First-principles data

formula; space group; system; method; remark; result
HfTi4C5; R-3m; neutral Ti vacancy (site 2 of 2), 40-atom cell, from the pure elements; PET-OMat-S (machine-learned potential); -; formation energy 8.6 eV
Mn(010); Cmcm; film thickness 13.7 Å; r2SCAN meta-GGA; -; "mean distance to the nearest neighbour 2.301 Å; distance between the film's outermost nuclei 12.94 Å; shortest distance between two atoms 2.221 Å"
Mo₅Ta(10-10); P-3m1; film thickness 11.6 Å; r2SCAN+D3(BJ)-ATM+SOC; doubtful: it includes the strain energy of another functional's geometry; surface energy 3.5 J/m²
Hg₂MgSTeSe; P1; -; DFT (PBEsol); -; elastic Debye temperature 162.7 K